Computed values

clean stepped Si(001)-2×1 with rebonded SB steps, reaction AsH3(g) → AsH2* + H* (dissociative adsorption) at two neighbouring rebonded atoms at a step's foot (bare Si and bare Si), 4.73 nm² cell by r2SCAN+rVV10 (remark: a structure isn't fully relaxed; the steps were kept buckled, though a level form with spins is lower in some methods) → d(As-Si) of the new bond, product 2.38 Å, d(H-Si) of the new bond, product 1.49 Å